* (In, La)-codoped w-AlN with In on 16.7% and La on 16.7% of cation sites, σ = 0, Al32In8La8N48 SQS (one configuration), lowest path found for P reversal of 48 f.u., no constraint on the path: HSE06 on r²SCAN+rVV10 geometries computed band gap (at the transition state) 2.7 eV
* AbbA–BaaB-stacked antiparallel homobilayer of GaSe-type AlTe, site order: bottom to top, uppercase = anion: rev-vdW-DF2 with spin-orbit coupling (remark: not checked against measurements) computed band gap 1.3 eV
* HfSSe(Se-Hf-S)/HfSe2 in AbC AbC stacking, HfSSe on top and its atoms listed from the bottom, stacking order: bottom → top, anions: uppercase, in-plane lattices: strained to match: HSE06 on r²SCAN+rVV10 geometries (remark: not checked against measurements) computed band gap 1.1 eV
* polar orthorhombic (Pca21) Hf0.25Zr0.75O2 with Si on 3.12% of the cation sites, stress-free, one quasi-random Zr24Hf7SiO64 cell, uniform polarization reversal through the tetragonal structure: HSE06 on r²SCAN+rVV10 geometries computed band gap (at the transition state) 5.7 eV
* wz-ZnS with a cation-site Ca concentration of 4.17%, σ = 0, Zn46Ca2S48 SQS (one configuration), lowest path found for P reversal of 48 f.u., no constraint on the path: HSE06 on r²SCAN+rVV10 geometries computed band gap (at the transition state) 3.4 eV